First-principles data

formula, symmetry, case, method, result
Ba3Rh(CN)3, P63/m, -, "strained cells' levels (r²SCAN, without spin-orbit coupling)", valence-band deformation potential 1.5 eV
Ra₅Nb₄O₁₅, No. 164, (101̄0) surface plane, DFT (r2SCAN), surface energy σ 0.79 J/m²
V₆MoMn, No. 123, -, "r²SCAN, from the optical spectrum", plasma frequency of the Drude term 5.32 eV
Ag₃SnTe₃, No. 148, -, DFT (r2SCAN), mean atomic volume 27.7 A^3/atom
Cu₂GeSe₃ (copper germanium selenide), No. 9, -, DFT (r2SCAN), shear modulus G 30 GPa; Young's modulus of elasticity 77 GPa
SrPtIn₂, No. 63, -, DFT (r2SCAN), bulk modulus 60 GPa
CaPtZn2, Cmcm, (112) surface, DFT (r2SCAN), WF 3.45 eV
CdI2-type cobalt(II) iodide, -, (0001) surface plane, r²SCAN+rVV10, surface energy σ 0.12 J/m²